First-principles data

We ran r2SCAN+rVV10 on MgIn3Bi2 (I41/amd) and found that its density is 7.75 g/cm3.
We ran r2SCAN meta-GGA on SrAg3F12 (R-3c) and found that its mean Bader charge on silver atoms is 1.58 e, its mean Bader charge on strontium atoms is 1.77 e and its mean Bader charge on fluorine atoms is -0.54 e.
When ordered FrIn0.5Ga0.5Cl3 (No. 225) is calculated with r2SCAN+rVV10, the energy separation ΔE to the next valence band is 1.76 eV.
We ran r2SCAN meta-GGA on Ba5Ca2Nb3O15 (No. 87) and found that its formation energy is -3.14 eV atom⁻¹.
We ran r2SCAN+rVV10 on CaMg5Sb4 (No. 164) and found that its rigidity modulus is 23.5 GPa, its tensile modulus is 60.3 GPa, its Poisson coefficient is 0.28, its density is 3.99 g/cm3, its modulus of hydrostatic compression is 45.8 GPa and its universal elastic anisotropy index is 0.31.
We ran r2SCAN meta-GGA on RhCuGa2 (Cmme) and found that its reflectivity for light of wavelength 450 nm is 54 %, its reflectivity for light of wavelength 550 nm is 54 %, its reflectivity for light of wavelength 633 nm is 56 % and its reflectivity for light of wavelength 650 nm is 56 %.
When Ta4SiB (P4/mcc) is calculated with r2SCAN meta-GGA, the elastic constant C11 is 438 GPa, the elastic constant C12 is 141 GPa, the elastic constant C13 is 152 GPa, the elastic constant C33 is 412 GPa, the elastic constant C44 is 178 GPa and the elastic constant C66 is 174 GPa.
We ran r2SCAN+U on NaMgCrF6 (No. 163) and found that its valence band effective density of states N_v at 300 K is 3.3e+21 per cm³, its separation of the two highest valence bands in the VBM spin channel is 0.00 eV and its separation of the valence-band edges of the two spin channels is 2.26 eV.
When K4La6OsI14 (No. 128) is calculated with r2SCAN+rVV10, the Os 5d-band center vs. E_F (occupied states) is -2.41 eV, the number of 5p electrons per iodine atom in filled states is 5.4 and the I 5p-band center vs. E_F (occupied states) is -4.21 eV.
We ran r2SCAN+U on CuMgSi4O10 (P4/ncc) and found that its V/N is 11.8 Å^3/atom.
When GdAcO3 (No. 62) is calculated with r2SCAN meta-GGA, the abs(m_spin) on Gd (SOC) is 6.81 Bohr magnetons.
When Y4GaPTe2 (No. 10) is calculated with r2SCAN+rVV10, the P 3p-band center vs. E_F (occupied states) is -2.95 eV, the number of 5s electrons per tellurium atom in filled states is 1.6, the Te 5s-band center vs. E_F (occupied states) is -12.08 eV, the number of 5p electrons per tellurium atom in filled states is 4.5 and the Te 5p-band center vs. E_F (occupied states) is -3.69 eV.
We ran r2SCAN meta-GGA on Ca3RhAg2 (Cmmm) and found that its number of 4d electrons per rhodium atom in filled states is 9.0, its Rh 4d-band center vs. E_F (occupied states) is -1.62 eV, its number of 4d electrons per silver atom in filled states is 9.9 and its Ag 4d-band center vs. E_F (occupied states) is -5.10 eV.
We ran r2SCAN+rVV10 on Yb3Cu2O4Br2 (No. 139) and found that its N(E_F) with SOC is 1.50 per eV per atom.
When Tb2GeNbN5 (Cmc21) is calculated with r2SCAN shifted to the HSE06 gap, the refractive index in the long-wavelength limit is 2.95, the ion-clamped dielectric constant is 8.72, the refractive index n (λ = 589 nm) is 3.21, the Δn (long-wavelength limit) is 0.320, the birefringence Δn at 589 nm is 0.236 and the lowest photon energy with direct absorption coefficient α_dir ≥ 1 μm⁻¹ is 1.50 eV.
When Sc2GaAl3 (Pmm2) is calculated with r2SCAN meta-GGA, the plasma frequency is 4.55 eV, the rms electron group velocity at E_F is 6.39 ×10⁵ m/s, the product of resistivity and mean free path is 16.3 ×10⁻¹⁶ Ω m², the minimum plasma frequency is 3.64 eV, the largest intraband plasma frequency is 5.96 eV and the resistivity–mean free path product along the best axis is 9.89 ×10⁻¹⁶ Ω m².